DFT results

1. HfZrO4 (Pc), vacancy on the Zr sublattice, polar o-phase, (001) planes stacked Hf/Zr/Hf/Zr, q = -4: r²SCAN mean QTAIM charge q(Hf) of 2 atoms 3.4 Å from the centre of the defect 2.63 e, mean QTAIM charge q(Zr) of 2 atoms 3.5 Å from the centre of the defect 2.65 e, mean QTAIM charge q(O) of 2 atoms 3.5 Å from the centre of the defect -1.33 e, Bader partial charge q on one zirconium atom lying 3.7 Å from the defect center 2.62 e
2. the gas-phase ion-pair formation e⁻ + VCl3I → VCl2I⁺ + Cl⁻ + e⁻: ωB97M-V//ωB97X-D3(BJ) (remark: not checked against measurements) thermochemical reaction threshold ΔE(0 K) 8.51 eV
3. anatase TiO2 co-doped with 1 Mg on Ti and 2 F on O sites per 16 formula units, most favorable arrangement found, no external stress: GGA-PBEsol (remark: the same calculation in r2SCAN+rVV10 missed its lab check; these methods wrongly put other TiO2 phases below rutile) energy difference ΔE relative to the rutile structure -36.1 meV per formula unit
4. SiC (P63mc), substitutional As on the C site at the (6,2) double Shockley stacking fault on the (0001) plane, 4H polytype, Zhdanov stacking sequence running towards the silicon face, in the +1 charge state: HSE06 on r2SCAN geometries (VASP) (remark: not checked against measurements; uncertain by about 0.01 eV from the potential step across the fault) energy change on moving the guest from a bulk cubic site on its lower-energy side of the polar fault to the site nearest the fault plane (negative if bound) 0.181 eV, energy change on moving the guest from a bulk cubic site on its lower-energy side of the polar fault to the lowest-energy site near the fault (negative if bound) 0.004 eV
5. unsupported (101) nanosheet comprising 2 cationic layers of t-HfO2 (P42/nmc), orientation given for a 3.6 × 3.6 × 5.2 Å bulk cell, each surface carrying 4 adsorbed H2O per 45 Å²: r2SCAN+rVV10 (remark: not checked against measurements; it may have no barrier to the lower form; sensitive to the arrangement of H; only metastable) absolute vacuum-level difference between the two surfaces 0.00 eV, ionisation energy change ΔIE from the bare film (bulk band-edge reference, two-face average) -1.85 eV
6. gaseous TiCl2(OEt), name: dichloro(ethoxo)titanium: ωB97M-V without VV10//ωB97X-D3(BJ) μ 3.77 D
7. CoH(PF3)4* + H* → Co(PF3)4* + H2* on CoAl(110) (Al/Co termination): rev-vdW-DF2 (remark: this method puts whole depositions too far uphill) ΔrE for separately adsorbed species -0.37 eV
8. clean CoSi2(111) terminated by a Si-Co-Si trilayer, reaction MoO2Cl2 → MoO2Cl* + Cl*, 1.10 nm² of surface per supercell: r2SCAN+rVV10 (remark: other bonds change too) dTS(Mo–Cl) of the bond cleaved in the reaction 3.50 Å, lower bound on the magnitude of the imaginary vibrational frequency at the transition state 102 cm-1, ZPE correction to the transition-state energy, relative to the separated reactants 0.06 eV